{"compound": "Si–N bond cleavage in the silicon nitride cluster model Si(NH₂)₃-N(SiH₃)₂ by HF with H₃PO₄ in aqueous solution", "system": "with 3 extra water molecules treated explicitly, 1 mol L⁻¹ preassembled etchant, via an associative pathway", "method": "PBE0-D3(BJ)/SMD//B3LYP-D4", "remark": "this method missed its lab check; in ωB97M-V/SMD it lies below a neighboring minimum, so is no barrier from that side", "Gibbs energy of the sixth transition state relative to the separated reactants (H transfer, 25 °C) [kJ/mol]": -72.3}
{"compound": "Si-N cleavage reaction in the SiN_x wet etch by aqueous HF (model cluster Si(NH₂)₂(OH)-NHSiH₃)", "system": "extra explicit waters: 6, etchant: 1 M, mechanism: associative", "method": "ωB97M-V/C-PCM//B3LYP-D4", "remark": "this method missed its lab check; in ωB97M-V/SMD it lies below a neighboring minimum, so is no barrier from that side", "Gibbs energy of the sixth transition state relative to the separated reactants (H transfer, 25 °C) [kJ/mol]": -20.7}